{"formula": "InGaZnO4 in a low-density amorphous state at 5.24 g/cm³", "case": "O atom (bonded to 3 In; 3.19 Å from the defect) at an O vacancy holding one H (charge +1; as H on metal; the missing O was bonded to 1 In, 1 Ga and 1 Zn; nearest metals Zn at 1.9 Å, In at 2.2 Å, Zn at 2.7 Å, Ga at 2.9 Å and In at 3.2 Å)", "xc": "r2SCAN", "remark": "such values missed their lab check; a learned potential made the glass", "¹⁷O quadrupole coupling constant (C_Q) [MHz]": -4.88, "ηQ": 0.78}